DFT results

Crystal; Case; Functional; Remark; Result
an O vacancy with added N near the interface of amorphous SiO2 on amorphous InGaZnO4 (model 2); 0.5 Å into the amorphous InGaZnO4 from interface 1; TASK; "one site in one model; the glass itself may hold the carrier; includes a wider rearrangement of the stack; an unsure charge correction; the same calculation in HSE06 missed its lab check"; +4/0 CTL referenced to the VBM of amorphous InGaZnO4 0.63 eV
an O vacancy with added N near the interface of amorphous Al2O3 on amorphous InGaZnO4; 0.6 Å into the amorphous Al2O3 from interface 1; TASK; "one site in one model; a metastable level in HSE06; the passivant doesn't stay bonded at the defect; the defect moves or rebonds away from this site; includes a wider rearrangement of the stack; its depth differs with its charge; the same calculation in HSE06 missed its lab check"; +4/+3 CTL referenced to the VBM of amorphous InGaZnO4 1.88 eV